the gas-phase abstraction Ta(CH3)3Cl2 + OH → Ta(CH2)(CH3)2Cl2 + H2O
functional: ωB97X-D3(BJ)
Hirshfeld charge on the Ta in the first product: 0.65 e
O-H distance (new bond in the second product): 0.96 Å
O-H Mayer bond order (new bond in the second product): 1.00
Hirshfeld charge on the O in the second product: -0.33 e